Computed values

* TaTiW2 in #221: EAM (force field) shear modulus (Hill average) 99.99 GPa, Young's modulus (Hill average) 260.1 GPa, highest zone-centre vibration of the computed cell 266.7 cm⁻¹, energy relative to the Fm-3m order -25.01 meV/atom, Poisson's ratio (Hill average) 0.300, longitudinal speed of sound in a polycrystal 4.864 km/s
* Hf2VPt in #123: r2SCAN (remark: doubtful: differences from other cells or methods may come from unequal k-meshes, smearings or other settings) shear modulus (Hill average) 57.74 GPa, Young's modulus (Hill average) 155.3 GPa, elastic constant C11 216.5 GPa, elastic constant C12 163.2 GPa, elastic constant C13 124.5 GPa, elastic constant C33 242.5 GPa
* Zr4CoPdP2 in #6: PET-OMat-S (machine-learned potential) shear modulus (Hill average) 61.53 GPa, Young's modulus (Hill average) 161.2 GPa, Poisson's ratio (Hill average) 0.310, longitudinal speed of sound in a polycrystal 5.640 km/s, transverse speed of sound in a polycrystal 2.959 km/s, elastic Debye temperature 379.6 K
* CrAl in #129: MACE-MPA-0 (machine-learned potential) shear modulus (Hill average) 75.39 GPa, Young's modulus (Hill average) 191.1 GPa, elastic constant C11 256.0 GPa, elastic constant C12 94.12 GPa, elastic constant C13 95.12 GPa, elastic constant C33 172.8 GPa
* Pr2Ru2Al2C in C2/m: PET-OMat-S (machine-learned potential) shear modulus (Hill average) 39.67 GPa, Young's modulus (Hill average) 103.5 GPa, Poisson's ratio (Hill average) 0.304, longitudinal speed of sound in a polycrystal 4.617 km/s, transverse speed of sound in a polycrystal 2.450 km/s, elastic Debye temperature 301.6 K
* Rb3ClBr2 in #164: LDA shear modulus (Hill average) 8.65 GPa, Young's modulus (Hill average) 22.62 GPa, elastic constant C11 30.87 GPa, elastic constant C12 10.90 GPa, elastic constant C13 16.76 GPa
* YZrN2 in #123: PET-OMat-S (machine-learned potential) shear modulus (Hill average) 138.3 GPa, Young's modulus (Hill average) 334.2 GPa, elastic constant C11 360.4 GPa, elastic constant C12 122.2 GPa, elastic constant C13 85.74 GPa, elastic constant C33 410.6 GPa
* Ca3Ni2O6 in R-3c: MACE-MPA-0 (machine-learned potential) shear modulus (Hill average) 65.24 GPa, Young's modulus (Hill average) 166.5 GPa, elastic constant C11 211.6 GPa, elastic constant C12 82.60 GPa, elastic constant C13 66.95 GPa, elastic constant C33 261.5 GPa
* YMn2C2 in #139: MACE-MPA-0 (machine-learned potential) shear modulus (Hill average) 60.73 GPa, Young's modulus (Hill average) 161.5 GPa, elastic constant C11 204.3 GPa, elastic constant C12 100.2 GPa, elastic constant C13 138.0 GPa, elastic constant C33 324.6 GPa
* Au4CuIn5 in P3m1: PET-OMat-S (machine-learned potential) shear modulus (Hill average) 8.25 GPa, Young's modulus (Hill average) 23.65 GPa, elastic constant C11 56.20 GPa, elastic constant C12 51.73 GPa, elastic constant C13 50.09 GPa, elastic constant C33 163.1 GPa
* LiCu8 in I4/mmm: SevenNet-l3i5 (machine-learned potential) shear modulus (Hill average) 41.24 GPa, Young's modulus (Hill average) 112.2 GPa, elastic constant C11 208.3 GPa, elastic constant C12 75.25 GPa, elastic constant C13 117.9 GPa, elastic constant C33 162.0 GPa
* GaBN2 in R3m: PET-OMAD-S (machine-learned potential) shear modulus (Hill average) 135.8 GPa, Young's modulus (Hill average) 343.2 GPa, elastic constant C11 383.8 GPa, elastic constant C12 173.8 GPa, elastic constant C13 112.7 GPa, elastic constant C33 644.0 GPa
* PtAl in #194: PET-OMat-S (machine-learned potential) shear modulus (Hill average) 27.57 GPa, Young's modulus (Hill average) 77.85 GPa, elastic constant C11 152.8 GPa, elastic constant C12 148.8 GPa, elastic constant C13 99.01 GPa, elastic constant C33 367.2 GPa
* ordered GaP0.25As0.75 in #38: WC shear modulus (Hill average) 43.72 GPa, Young's modulus (Hill average) 109.8 GPa, Poisson's ratio (Hill average) 0.256, Vickers hardness (empirical estimate) 6.601 GPa, longitudinal speed of sound in a polycrystal 5.181 km/s
* PdCu4In in #216: MACE-MPA-0 (machine-learned potential) shear modulus (Hill average) 38.77 GPa, Young's modulus (Hill average) 104.5 GPa, elastic constant C11 157.8 GPa, elastic constant C12 91.95 GPa, elastic constant C44 43.24 GPa, Poisson's ratio (Hill average) 0.347
* Ru4Pt in #71: PET-OMat-S (machine-learned potential) shear modulus (Hill average) 164.0 GPa, Young's modulus (Hill average) 411.4 GPa, Poisson's ratio (Hill average) 0.254, longitudinal speed of sound in a polycrystal 5.950 km/s, transverse speed of sound in a polycrystal 3.415 km/s, elastic Debye temperature 466.8 K
* LaVO4 in #88: PBEsol shear modulus (Hill average) 47.16 GPa, Young's modulus (Hill average) 126.8 GPa, elastic constant C11 199.3 GPa, elastic constant C12 115.9 GPa, elastic constant C13 101.5 GPa
* VRuFeIn in #216: PET-OMat-S (machine-learned potential) shear modulus (Hill average) 65.68 GPa, Young's modulus (Hill average) 176.9 GPa, elastic constant C11 270.6 GPa, elastic constant C12 153.1 GPa, elastic constant C44 70.75 GPa, Poisson's ratio (Hill average) 0.347
* Ir2Co4PtGeSi4 in #107: MACE-MPA-0 (machine-learned potential) shear modulus (Hill average) 59.25 GPa, Young's modulus (Hill average) 162.9 GPa, elastic constant C11 333.7 GPa, elastic constant C12 155.2 GPa, elastic constant C13 168.6 GPa, elastic constant C33 291.7 GPa
* In2B3As3Sb2 in #44: PET-OMat-S (machine-learned potential) shear modulus (Hill average) 19.48 GPa, Young's modulus (Hill average) 53.39 GPa, Poisson's ratio (Hill average) 0.371, longitudinal speed of sound in a polycrystal 4.068 km/s, transverse speed of sound in a polycrystal 1.845 km/s, elastic Debye temperature 223.8 K
* SnGe2SiTe8 in #81: MACE-MPA-0 (machine-learned potential) shear modulus (Hill average) 6.18 GPa, Young's modulus (Hill average) 16.20 GPa, elastic constant C11 20.25 GPa, elastic constant C12 6.73 GPa, elastic constant C13 15.40 GPa, elastic constant C33 23.77 GPa
* Cd3Mg2Se4Te in R3m: PET-OMAD-S+D3(BJ) (machine-learned potential) shear modulus (Hill average) 12.26 GPa, Young's modulus (Hill average) 34.02 GPa, elastic constant C11 71.74 GPa, elastic constant C12 43.03 GPa, elastic constant C13 36.55 GPa, elastic constant C33 75.54 GPa
* MoPt4Ni4 in #139: PET-OMat-S (machine-learned potential) shear modulus (Hill average) 83.52 GPa, Young's modulus (Hill average) 222.2 GPa, elastic constant C11 337.3 GPa, elastic constant C12 131.1 GPa, elastic constant C13 180.2 GPa, elastic constant C33 303.8 GPa
* La4CoBi2 in #11: SevenNet-l3i5 (machine-learned potential) (remark: doubtful: it relaxed to a cell whose proportions differ from the given one's by over 8%) shear modulus (Hill average) 14.25 GPa, Young's modulus (Hill average) 37.66 GPa, energy relative to the I4/mmm structure 37.47 meV/atom, Poisson's ratio (Hill average) 0.321, longitudinal speed of sound in a polycrystal 2.722 km/s, transverse speed of sound in a polycrystal 1.398 km/s
* Cd5MgS3Se3 in #156: SevenNet-l3i5 (machine-learned potential) shear modulus (Hill average) 15.43 GPa, Young's modulus (Hill average) 41.89 GPa, elastic constant C11 70.64 GPa, elastic constant C12 41.08 GPa, elastic constant C13 34.41 GPa, elastic constant C33 79.33 GPa
* Fe4Pt5Ni in P4/mmm: EAM (force field) shear modulus (Hill average) 56.85 GPa, Young's modulus (Hill average) 156.6 GPa, elastic constant C11 315.5 GPa, elastic constant C12 145.3 GPa, elastic constant C13 194.5 GPa, elastic constant C33 228.4 GPa
* C6H6N2OSe2 in P21: rVV10 shear modulus (Hill average) 4.91 GPa, Young's modulus (Hill average) 13.36 GPa, Poisson's ratio (Hill average) 0.360
* MgLa2 in #139: SevenNet-0 (machine-learned potential) (remark: doubtful: it relaxed to a cell whose proportions differ from the given one's by over 8%) shear modulus (Hill average) 5.13 GPa, Young's modulus (Hill average) 14.63 GPa, elastic constant C11 34.17 GPa, elastic constant C12 31.59 GPa, elastic constant C13 31.12 GPa, elastic constant C33 37.77 GPa
* CsAsH in C2/m: PET-MAD-S 1.6 (machine-learned potential) shear modulus (Hill average) 6.68 GPa, Young's modulus (Hill average) 16.72 GPa, Poisson's ratio (Hill average) 0.252, longitudinal speed of sound in a polycrystal 2.259 km/s, transverse speed of sound in a polycrystal 1.301 km/s, elastic Debye temperature 139.5 K
* Ru5CoNi in #160: PET-OMat-S (machine-learned potential) shear modulus (Hill average) 139.1 GPa, Young's modulus (Hill average) 352.5 GPa, elastic constant C11 485.1 GPa, elastic constant C12 168.1 GPa, elastic constant C13 119.2 GPa, elastic constant C33 484.9 GPa
* InTlH6 in #225: SevenNet-0 (machine-learned potential) shear modulus (Hill average) 17.24 GPa, Young's modulus (Hill average) 46.51 GPa, Poisson's ratio (Hill average) 0.348, longitudinal speed of sound in a polycrystal 3.969 km/s, transverse speed of sound in a polycrystal 1.914 km/s, elastic Debye temperature 263.6 K
* YCoZn4 in F-43m: MACE-MPA-0 (machine-learned potential) shear modulus (Hill average) 48.03 GPa, Young's modulus (Hill average) 124.8 GPa, elastic constant C11 154.6 GPa, elastic constant C12 78.11 GPa, elastic constant C44 55.92 GPa, Poisson's ratio (Hill average) 0.299